First-principles data

Formula; Space group; Case; Method; Calculated Eg [eV]
HfSi3O8; P-4m2; under an applied pressure of 12 GPa; HSE06@PBE; 5.98